Simulation summary

compound  space group  system  method  remark  result  experiment
Ti2V4C5  C2/m  -  r2SCAN  -  phonon-limited resistivity at 300 K 28 μΩ cm  -
LuB3O6  Cc  -  DD-r2SCANH with spin-orbit coupling  -  excess of the least direct gap over the band gap by DD-r2SCANH 0.29 eV  -
MgGa2S4  R-3m  -  an independent-particle absorption spectrum (r2SCAN, shifted to HSE06+D3's gap)  -  calculated height of the onset of absorption above the band gap 0.82 eV  -
BPON2  Cc  -  an optimally tuned hybrid (PBE-based)  -  calculated excess of the least direct gap over the band gap, by the optimally tuned hybrid 0.05 eV; tuned share of exact exchange at short range 30.0 %; spread of the Wannier function that it's tuned on 1.14 Å²  -
Li5AgIn4Al2Te12  I-4  -  HSE06  -  calculated least direct gap 2.27 eV  -
RbVCl6  C2/c  (001) surface plane  r2SCAN+rVV10  -  surface energy 0.2 J/m2  -
CsKAs  P63/mmc  (10-11) surface  r2SCAN+rVV10  may be polar  surface energy 0.2 J/m2  -
Sn3Ge4Si  I-42m  temperature: 300  Boltzmann equation in r2SCAN+rVV10  -  mean lattice thermal conductivity in r2SCAN with dispersion forces at 300 K 23.5 W/(m K); lattice thermal conductivity in its worst direction at 300 K by the Boltzmann equation in r2SCAN 21.98 W/(m K); ratio of the best direction's lattice thermal conductivity to the worst's at 300 K by the Boltzmann equation in r2SCAN 1.10; mean width of the phonons, as a share of their frequency, at 300 K by the Boltzmann equation in r2SCAN 0.44 %; share of the lattice thermal conductivity that is tunnelling between modes at 300 K by the Boltzmann equation in r2SCAN 0.33 %  -
ordered W0.5Mo0.5O2  Cmmm  temperature: 300  r2SCAN+U  without scattering by spins  lattice thermal conductivity in its best direction at 300 K by the Boltzmann equation in r2SCAN+U 67.92 W/(m K); mean lattice thermal conductivity with one isotope of each element at 300 K by the Boltzmann equation in r2SCAN+U 41.81 W/(m K); lattice thermal conductivity along a at 300 K by the Boltzmann equation in r2SCAN+U 25.39 W/(m K); lattice thermal conductivity along b at 300 K by the Boltzmann equation in r2SCAN+U 28.24 W/(m K); lattice thermal conductivity along c at 300 K by the Boltzmann equation in r2SCAN+U 67.92 W/(m K)  -
HoScPd  Pnma  -  r2SCAN  -  energy of formation -0.7 eV/atom  -
VB  I4_1/amd  -  r2SCAN  -  density 5.72 g/cm³; energy above competing phases 11 meV/atom; cohesive energy 6.34 eV/atom; states at Fermi level 0.32 per eV per atom  VB (Cmcm): density 5.6 g/cm³ (specific gravity)
Mg5Hg2Ga  I4/mcm  (321) surface plane  r2SCAN  -  work function 3.8 eV  -